DFT results

crystal & system & theory & remark & bottleneck energy of the easiest permeation path through the glass, relative to the permeant in vacuum [eV] & diffusion barrier (highest point on the lowest-barrier path through the glass, relative to the lowest-energy site) [eV] \\
\hline
BPSG with an atomic ratio B:P:Si = 3:2:14 (modeled as Si$_{28}$B$_{6}$P$_{4}$O$_{75}$) & one Cl2 molecule, at the diffusion bottleneck of one supercell, ring containing 6 Si, 1 B, 1 P and 8 O, centred 1.83 Å from the nearest atom of the undistorted network, closest approach Cl···O 2.69 Å & rev-vdW-DF2 on r2SCAN+rVV10 geometries & not checked against measurements; the glass is a bond-switching model; a lower path may be missing & 1.36 & 1.61 \\